According to DFT (r2SCAN), the (101̄0) surface plane of In₂S₃ [R3̄c, #167] (7.6 Å thin film) has an electron affinity of 4.71 eV.
At the BEEF-vdW level, the (110) surface plane of Ni₂P₂O₇ [C2/m, #12] (9.9 Å thin film) (remark: not the ground state) shows an electron affinity of 6.24 eV.
At the DFT (r2SCAN) level, the (100) surface of MgZn2S2Se [Imm2] (3.9 Å film) shows an electron affinity of 3.08 eV.
At the HISS level, the (11-20) surface of SrFeO6I [P312] (7.8 Å film) (remark: not the ground state) shows an electron affinity of 5.79 eV.
According to HISS, the (112̄0) surface plane of Zr₃N₄ [R3̄m, #166] (3.4 Å thin film) has an electron affinity of 2.39 eV.
At the DFT-PBEsol level, the (101̄0) surface plane of RhKRb₂Cl₆ [P3̄m1, #164] (12.1 Å thin film) shows an electron affinity of 3.26 eV.
According to HISS, the (112̄0) surface plane of hexagonal perovskite CoRbCl₃ [P6₃/mmc, #194] (6.9 Å thin film) (remark: doubtful: this k-mesh is coarse for a metal) has an electron affinity of 2.62 eV.
At the DFT (LDA) level, a neutral vacant sulfur site (site 2 of 3) in a sheet of ZnPS₃ (calculated in a cell of 30 atoms) (remark: doubtful) shows an electron affinity of 3.98 eV.
According to optB88-vdW, a 2D sheet of SnTiHf₂S₈ [C2/m, #12] (1L) has an electron affinity of 6.17 eV.
According to DFT-PBEsol, the (101) surface plane of TaAgO₃ [P4/mbm, #127] (4.8 Å thin film) (remark: doubtful: the cells may differ in a second way, such as a distortion that only some of them made, so their differences needn't come from the stated change) has an electron affinity of 4.21 eV.
At the HSEsol level, the (112̄0) surface plane of AlCuSe₂ [R3m, #160] (5.9 Å thin film) (remark: doubtful: this k-mesh is coarse for a metal) shows an electron affinity of 4.93 eV.
At the DFT (r2SCAN) level, the (010) surface of RbAgH2Br4 [I222] (4.0 Å film) shows an electron affinity of 2.18 eV.
At the hybrid DFT (HSE06) level, the (110) surface plane of Rb₃O₄F [I4/mmm, #139] (11.4 Å thin film) (remark: doubtful) shows an electron affinity of 3.79 eV.
At the hybrid DFT (HSE06) level, the (110) surface of NaCdAs [F-43m] (18.4 Å film) shows an electron affinity of 3.35 eV.
According to hybrid DFT (HSE06), P substituting for Sb in a sheet of BiSbSeTe2 (1 in 7) (remark: doubtful) has an electron affinity of 4.39 eV.
According to r2SCAN+rVV10, the (001) surface plane of PbBa₂F₆ [Immm, #71] (19.2 Å thin film) has an electron affinity of 0.31 eV.
According to DFT (LDA), the (110) surface of Mg2SeTe [P4/mmm] (8.6 Å film) has an electron affinity of 4.46 eV.
At the rev-vdW-DF2 level, a 2D sheet of TeS₂ [C2, #5] (1L) (remark: doubtful: it relaxed to a cell whose proportions differ from the given one's by over 8%) shows an electron affinity of 4.13 eV.
According to DFT (r2SCAN), the (110) surface plane of InBi₃Se₆ [Cmc2₁, #36] (8.9 Å thin film) has an electron affinity of 4.45 eV.
According to hybrid DFT (HSE06), the (101̄1) surface plane of BiYO₃ [R3̄, #148] (9.8 Å thin film) has an electron affinity of 2.48 eV.
At the DFT-PBEsol level, a (110)-cut slab of InP (thickness ≈ 10 Å, Sb substituted for the outermost P) shows an electron affinity of 4.01 eV.
According to DFT-PBEsol, the (101̄0) surface plane of PbCs₂Cl₆ [P3̄m1, #164] (6.3 Å thin film) has an electron affinity of 4.74 eV.
At the HISS level, a substitutional yttrium impurity at the scandium site in a sheet of ScSe₂ (1 out of 12) shows an electron affinity of 3.99 eV.
At the DFT-PBEsol level, the (001) surface plane of CdRb₂O₂ [Pbcn, #60] (6.3 Å thin film) shows an electron affinity of 1.19 eV.